First-principles data

Calculations on sodium replacing lanthanum (Na(La)) in anti-ThCr2Si2-type La2BiO2 (sublattice concentration 1/10) with GGA-PBEsol yield an electronic DOS in a window of about ±0.4 eV centered on the Fermi energy of 0.142 states/eV per atom.

With HSEsol, we obtain for a (100)-oriented surface of Au3Cu7 (space group C2/m, no. 12) (d_slab = 19.9 Å) a calculated energy band gap of 0.0 eV.

Calculations on TaMoW2Se8 (space group Pmm2) with r2SCAN+rVV10 (remark: doubtful: it includes the strain energy of another functional's geometry) yield a mixing energy relative to TaW3Se8 and TaMo3Se8 in the Pmm2 structure of -1.041 meV atom⁻¹.

Calculations on a (100)-oriented surface of SrPtGa3 (space group Cmcm, no. 63) (d_slab = 6.3 Å) with GGA-PBEsol yield a work function of 4.0 eV.

With GGA-PBEsol, we obtain for Ni3Co4Ru (space group P4/mmm, no. 123) an electronic DOS in a window of about ±0.4 eV centered on the Fermi energy of 1.436 states/eV per atom, a spin polarisation near the Fermi level of -31.89 %, a maximum local spin moment of 1.325 μ_B, a magneto-crystalline anisotropy energy per atom (positive values indicate an easy axis) of -0.029 meV atom⁻¹, a magnetocrystalline anisotropy energy per unit volume (positive values favor an easy axis) of -0.436 MJ/m³ and a local orbital moment on the most magnetic species of 0.067 μ_B.

Calculations on Cd2HgMg2S4Se (space group Imm2) with DFT-LDA yield an electronic DOS in a window of about ±0.4 eV centered on the Fermi energy of 0.192 states/eV per atom.

Calculations on Ba5SSe4 (space group Immm) with HSE yield a calculated max. energy gap near E_F of 2.887 eV and a calculated energy gap between occupied and unoccupied states of 2.887 eV.

With HSE, we obtain for Ti3Ta2NbRu6 (space group P-3m1, no. 164) an electronic DOS in a window of about ±0.4 eV centered on the Fermi energy of 0.723 states/eV per atom.

Calculations on the (101) surface of V4SiSb2 (space group I4/mcm) (4.2 Å film) with WC yield an electronic DOS in a window of about ±0.2 eV centered on the Fermi energy of 0.918 states/eV per atom.

With HSE, we obtain for a neutral In vacancy in Ti3In (space group Pm-3n) (32-atom cell) an electronic DOS in a window of about ±0.4 eV centered on the Fermi energy of 0.977 states/eV per atom.

Calculations on a neutral Nb vacancy (14-fold site) in Nb3Ru4Al (space group P4/mmm) (32-atom cell, from the pure elements) with r²SCAN yield an E_form of 1.4 eV.

With r2SCAN0, we obtain for Na6Ca3Ge3Se2Br16 (space group P1, no. 1) (near configuration) (remark: doubtful: it includes the strain energy of another functional's geometry) an E_int of the pair (< 0 for attraction) of -1.181 eV.

Calculations on TiNbCo2Si2 (space group Cm, no. 8) with MACE-MPA-0 (machine-learned potential) yield a mixing energy relative to NbCoSi and TiCoSi in the R-3m structure of 13.67 meV atom⁻¹.

With GGA-PBEsol, we obtain for ErAu4 (space group I4/m, no. 87) a volume of 18 Å^3/atom.

Calculations on a (111)-oriented surface of Hf6Al2N (space group Fm-3m, no. 225) (d_slab = 20.1 Å) with GGA-PBEsol yield an electronic DOS in a window of about ±0.2 eV centered on the Fermi energy of 0.960 states/eV per atom.

With PET-OMat-S (machine-learned potential), we obtain for a neutral As vacancy (site 2 of 2) in Sn4As3S (space group Cmmm) (32-atom cell, from the pure elements) an E_form of 0.5 eV.

With SevenNet-0 (machine-learned potential), we obtain for antimony replacing silicon (Sb(Si)) (site 1 of 2) in MoSi7C8 (space group I-4m2, no. 119) (sublattice concentration 1/14) a substitution energy of 3.4 eV.

With r²SCAN, we obtain for a neutral Pb vacancy (site 2 of 2) in CsNaPb2Br6 (space group R3) (40-atom cell) (remark: doubtful: the result may have an error that comes from the set-up or the analysis) a mean outward displacement of first-shell atoms from the defect site of 0.028 Å.

With GGA-PBEsol, we obtain for magnesium replacing nickel (Mg(Ni)) in L12 Ni3Al (sublattice concentration 1/24) an electronic DOS in a window of about ±0.4 eV centered on the Fermi energy of 0.957 states/eV per atom, a spin polarisation near the Fermi level of -15.36 %, a net spin magnetic moment per cell of 3.145 μ_B and a maximum local spin moment of 0.210 μ_B.

With vdW-DF-cx, we obtain for a (110)-oriented surface of Zr8N2O3 (space group C2/m, no. 12) (d_slab = 16.4 Å) an electronic DOS in a window of about ±0.2 eV centered on the Fermi energy of 0.629 states/eV per atom.

With HSE, we obtain for LaAgMo2O8 (space group I-4, no. 82) a calculated max. energy gap near E_F of 4.280 eV and a calculated energy gap between occupied and unoccupied states of 4.280 eV.

Calculations on a neutral oxygen monovacancy (V(O)) (site 1 of 3) in La2MnNiO6 (space group P2_1/c, no. 14) (40 atoms/cell) with GGA-PBEsol yield a calculated energy gap between occupied and unoccupied states of 0.000 eV.

With r²SCAN, we obtain for a (100)-oriented surface of In5P2As3 (space group C2, no. 5) (d_slab = 14.2 Å) an E_surf of 0.9 J/m^2.

Calculations on SnAs2Te4 (space group C2/m, no. 12) with rev-vdW-DF2 yield a volume of 29 Å^3/atom.